Calculated properties

HfSnO<sub>3</sub> (#160)
functional: r2SCAN
density: 7.97 g/cm³
energy above competing phases: 144 meV/atom
cohesive energy: 6.33 eV/atom

fcc elemental gallium
functional: r²SCAN+rVV10
density: 6.60 g/cm³
cohesive energy: 2.91 eV/atom
states at Fermi level: 0.398 per eV per atom
experimental value: Ga (Cmce): cohesive energy 2.82 eV per atom (sublimation energy); Ga (face-centred orthorhombic, Cmce): density 5.91 g/cm³ (293 K)

H<sub>3</sub>SI (#160)
functional: r²SCAN+D4
density: 3.01 g/cm³

NaHfReH<sub>6</sub> (#216)
functional: r2SCAN
density: 8.59 g/cm³
energy above competing phases: 11 meV/atom
cohesive energy: 3.56 eV/atom

TiO(SeO<sub>4</sub>) (#9)
functional: r²SCAN+rVV10
density: 3.82 g/cm³
energy above competing phases: 21 meV/atom
cohesive energy: 4.91 eV/atom

α-quartz-type GaAsO4 (P3121)
functional: r²SCAN+rVV10
density: 4.34 g/cm³
cohesive energy: 4.60 eV/atom
experimental value: density 4.2 g/cm³ (hexagonal, calculated from X-ray cell)

CaInBr<sub>3</sub> (#63)
functional: r²SCAN+rVV10
density: 4.13 g/cm³
energy above competing phases: -3 meV/atom
cohesive energy: 3.54 eV/atom

Ra<sub>2</sub>AuTl (#51)
functional: r2SCAN
density: 8.85 g/cm³
cohesive energy: 2.65 eV/atom
states at Fermi level: 0.607 per eV per atom

Li<sub>4</sub>TaAs<sub>3</sub> (#73)
functional: r2SCAN
density: 4.42 g/cm³
energy above competing phases: 107 meV/atom
cohesive energy: 3.53 eV/atom

GaSe (P-6m2)
functional: r²SCAN+D4
density: 5.01 g/cm³
energy above competing phases: -92 meV/atom
experimental value: GaSe (phase not stated): density 5.03 g/cm³ (298 K)

PtAuZn2 (P4/mmm)
functional: r2SCAN
density: 14.57 g/cm³
energy above competing phases: 16 meV/atom
cohesive energy: 3.43 eV/atom
states at Fermi level: 0.25 per eV per atom

vanadium(III) oxide hydroxide (VO(OH)) (#31)
functional: r²SCAN+D4
density: 4.33 g/cm³
energy above competing phases: 18 meV/atom
states at Fermi level: 0.35 per eV per atom
experimental value: VO(OH) (montroseite, Pnma): density 4 g/cm³

BiGeNbO6 (P312)
functional: r²SCAN+rVV10
density: 6.90 g/cm³
energy above competing phases: 68 meV/atom
cohesive energy: 5.52 eV/atom

cesium dititanate (Cs<sub>2</sub>Ti<sub>2</sub>O<sub>5</sub>) (#12)
functional: r²SCAN+rVV10
density: 4.63 g/cm³
energy above competing phases: -15 meV/atom
cohesive energy: 5.80 eV/atom

Be<sub>2</sub>BrF<sub>3</sub> (#46)
functional: r2SCAN
density: 2.49 g/cm³
energy above competing phases: 13 meV/atom
cohesive energy: 4.83 eV/atom

Cs<sub>2</sub>NiH<sub>6</sub> (#164)
functional: r²SCAN+rVV10
density: 3.73 g/cm³
energy above competing phases: 34 meV/atom
cohesive energy: 2.52 eV/atom

Li2PdAg2 (P4/mmm)
functional: r2SCAN
density: 7.51 g/cm³
energy above competing phases: 11 meV/atom
cohesive energy: 2.84 eV/atom
states at Fermi level: 0.23 per eV per atom

BaPdBi (#198)
functional: r²SCAN+rVV10
density: 7.92 g/cm³
energy above competing phases: 64 meV/atom
cohesive energy: 3.85 eV/atom
states at Fermi level: 0.21 per eV per atom

Ca<sub>4</sub>Bi<sub>2</sub>O (#139)
functional: r²SCAN+rVV10
density: 5.40 g/cm³
energy above competing phases: -65 meV/atom
cohesive energy: 4.16 eV/atom

Zr<sub>5</sub>Si<sub>3</sub>O (#193)
functional: r2SCAN
density: 6.10 g/cm³
energy above competing phases: 7 meV/atom
cohesive energy: 6.42 eV/atom
states at Fermi level: 0.45 per eV per atom

LaCoBe<sub>2</sub> (#166)
functional: r²SCAN+rVV10
density: 5.70 g/cm³
energy above competing phases: 178 meV/atom
cohesive energy: 4.23 eV/atom
states at Fermi level: 0.75 per eV per atom

barium metatantalate (BaTa<sub>2</sub>O<sub>6</sub>) (#55)
functional: r2SCAN
density: 7.92 g/cm³
cohesive energy: 7.17 eV/atom
experimental value: BaTa2O6 (hexagonal, P6/mmm): density 7.65 g/cm³ (experimental density)

SrSn<sub>3</sub>Se<sub>4</sub> (#160)
functional: r²SCAN+rVV10
density: 5.54 g/cm³
energy above competing phases: 32 meV/atom
cohesive energy: 3.82 eV/atom

LiPb<sub>2</sub>InSe<sub>4</sub> (#10)
functional: r²SCAN+rVV10
density: 7.09 g/cm³
cohesive energy: 3.43 eV/atom
states at Fermi level: 0.057 per eV per atom

PtB (P4/nmm)
functional: r2SCAN
density: 14.64 g/cm³
energy above competing phases: 73 meV/atom
cohesive energy: 6.08 eV/atom
states at Fermi level: 0.41 per eV per atom
experimental value: PtB (hexagonal, P63/mmc): density 17.25 g/cm³ (theoretical density from lattice)

TaNiB<sub>2</sub> (#62)
functional: r2SCAN
density: 11.43 g/cm³
energy above competing phases: -50 meV/atom
states at Fermi level: 0.21 per eV per atom
experimental value: TaNiB2 (phase not stated): density 10.1 g/cm³

Li<sub>3</sub>Ge (#166)
functional: r2SCAN
density: 2.57 g/cm³
energy above competing phases: 74 meV/atom
cohesive energy: 2.46 eV/atom
states at Fermi level: 0.26 per eV per atom

tungsten dioxydifluoride (WO<sub>2</sub>F<sub>2</sub>) (#42)
functional: r²SCAN+rVV10
density: 6.79 g/cm³
energy above competing phases: -40 meV/atom
cohesive energy: 5.79 eV/atom

YScS<sub>2</sub> (#166)
functional: r2SCAN
density: 4.24 g/cm³
energy above competing phases: 21 meV/atom
cohesive energy: 5.69 eV/atom
states at Fermi level: 0.49 per eV per atom

Ba<sub>3</sub>Ti<sub>3</sub>O<sub>6</sub>(BO<sub>3</sub>)<sub>2</sub> (#31), spin-unpolarized
functional: r2SCAN
density: 4.94 g/cm³
cohesive energy: 6.55 eV/atom

Tl5Ag(PO4)2 (P1)
functional: r²SCAN+rVV10
density: 7.61 g/cm³
energy above competing phases: 37 meV/atom
cohesive energy: 4.39 eV/atom

TaO<sub>2</sub>(ClO<sub>2</sub>) (#4)
functional: PBEsol
density: 5.31 g/cm³